Computed values

thiophosphoryl fluoride (PSF3) [Pmn21], pressure: 1 GPa by optPBE-vdW -> mean atomic volume 17.3 Å³ per atom
Sc2TiN [Immm] by SG4 -> mean atomic volume 16.6 Å³ per atom